amorphous InZnO_x (In/Zn = 1/5), Zn atom (bonded to 3 O; 3.45 Å from the defect) at an O vacancy (charge +2; the missing O was bonded to 4 Zn; nearest metals Zn at 1.9 Å, Zn at 2.2 Å, Zn at 2.5 Å, Zn at 2.5 Å and Zn at 3.3 Å) by LAK on r2SCAN geometries (remark: such values missed their lab check; a learned potential made the glass) => ⁶⁷Zn quadrupole coupling C_Q (eQV_zz/h) 53.8 MHz